According to GGA-PBEsol, a neutral Al-on-Mg antisite (next to 2 Cu and 10 Mg) in Mg14CuAl [P-6m2] (48-atom cell, from the pure elements) (remark: doubtful: a reported test of magnetic order or of stability may not show what is said of it) has an E$_{f}$ of 0.01 eV.
At the GGA-PBEsol level, LiFePb2O6 [C2/c] (remark: not the ground state) shows a K$_{0}$ of 95 GPa.
According to GGA-PBEsol, ZrMoN$_{2}$ [Pnma] has an electronic DOS in a window of about ±0.4 eV centered on the Fermi energy of 0.303 states/eV per atom.
According to SevenNet-l3i5 (machine-learned potential), v$_\text{O}^{0}$ (next to 2 Ti) in Ba$_{3}$Ti$_{2}$SnO$_{9}$ [Cmm2] (30-atom host supercell, chemical potentials taken from the elemental phases) has an E$_{f}$ of 5.44 eV.
According to r2SCAN+rVV10, Na substituting for Cu in 2H-YCuO2 [P63/mmc] (1 in 8) has a theoretical width of the largest electronic gap close to E$_{F}$ of 2.763 eV and a theoretical energy gap between occupied and unoccupied states of 2.763 eV. Experimentally, undoped YCuO2 (phase not stated) has an optical gap of 3.5 eV.
According to HISS, the (001) surface of Ba2SnTe3 [C2/c] (9.0 Å film) has a valence band maximum below the vacuum level of 4.31 eV.
According to r²SCAN, ZrMnGe [I4/mmm] has an electronic DOS in a window of about ±0.2 eV centered on the Fermi energy of 0.514 states/eV per atom, a spin polarization around the Fermi energy of -17.99 % and a maximum atom-resolved spin moment of 3.857 Bohr magnetons.
At the r2SCAN+SOC level, Ti$_{3}$Ru [Fm$\bar{3}$m] shows an electronic DOS in a window of about ±0.2 eV centered on the Fermi energy of 0.688 states/eV per atom, a maximum atom-resolved spin moment of 1.231 Bohr magnetons and a largest magnitude of the atomic orbital moment μ$_{L}$ of 0.021 Bohr magnetons.
According to N12, a neutral V-on-I antisite in NbVI6 [P-31m] (24-atom cell, from the pure elements) (remark: doubtful: it includes the strain energy of another functional's geometry) has an E$_{f}$ of 3.85 eV.
According to HSE, C$_\text{N}$ (next to 3 Al and 1 Sc) in ScGaAlN$_{3}$ [P6$_{3}$mc] (site fraction 1/18) (remark: doubtful: it includes the strain energy of another functional's geometry) has an energy of substitution of 4.00 eV.
At the HSE level, Ba$_{3}$Mg$_{3}$In$_{2}$Ga [P$\bar{6}$2m] shows a V/N of 32.9 Å³/atom.
According to r²SCAN, Ge$_\text{C}$ (next to 3 Hf and 3 V) in Hf$_{2}$VC$_{3}$ [P$\bar{3}$m1] (site fraction 1/12) (remark: doubtful: a label or description may not fit the structure that was computed) has an average nearest-neighbor distance at the 6-coordinate dopant site of 2.506 Å.
At the r²SCAN level, Zn$_\text{Ti}^{0}$ in ZnTiN$_{2}$ [I$\bar{4}$2d] (40-atom host supercell, chemical potentials taken from the elemental phases) shows an E$_{f}$ of 7.01 eV.
According to r2SCAN+SOC, v$_\text{Ca}^{0}$ (14-fold site) in CaPt$_{3}$B [P$\bar{3}$1m] (30-atom supercell) has an electronic DOS in a window of about ±0.4 eV centered on the Fermi energy of 0.272 states/eV per atom.
At the HSE level, the (11$\bar{2}$0) face of Cs$_{3}$K$_{2}$AuAs$_{2}$ [R$\bar{3}$m] (11.9 Å thick) shows a theoretical E$_{g}$ of 0.72 eV.
According to GGA-PBEsol, v$_\text{Nb}^{0}$ (next to 2 As and 4 P) in Nb$_{4}$AsP$_{3}$ [Pc] (32-atom host supercell, chemical potentials taken from the elemental phases) has an E$_{f}$ of 4.49 eV.
At the BEEF-vdW level, the (10$\bar{1}$0) face of Mg$_{2}$Pd$_{3}$Sn [P$\bar{3}$m1] (15.6 Å thick) shows a work function Φ of 3.99 eV.
At the r2SCAN+rVV10 level, the (110) face of TaMoNiAl [F$\bar{4}$3m] (10.8 Å thick) shows an electronic DOS in a window of about ±0.2 eV centered on the Fermi energy of 0.715 states/eV per atom.
At the r²SCAN level, the (11-20) surface of KGeVCl6 [P312] (13.0 Å film) shows a valence band maximum below the vacuum level of 5.96 eV.
According to HSE, v$_\text{C}^{0}$ (site 1 of 4) in SnSi$_{5}$C$_{4}$Ge$_{2}$ [Pmm2] (48-atom host supercell, chemical potentials taken from the elemental phases) (remark: doubtful: it includes the strain energy of another functional's geometry) has an E$_{f}$ of -0.79 eV.
At the AM05 level, the (100) surface of CsKPdH4 [I-4m2] (15.2 Å film) shows a valence band maximum below the vacuum level of 4.08 eV.
According to PET-OMat-S+D3(BJ) (machine-learned potential), Ba$_{4}$Li$_{3}$AgHf$_{2}$S$_{10}$ [P1] has a V/N of 23.0 Å³/atom.
At the r²SCAN level, the (001) face of PdNi$_{2}$Sn$_{4}$ [C2/m] (15.2 Å thick) shows a surface formation energy of 1.04 J/m2.
According to DFT-LDA, a 2D sheet of LiZnCl$_{3}$ [Cmc2$_{1}$] (thickness of 3 layers) has an electron effective mass of 0.42 m_0.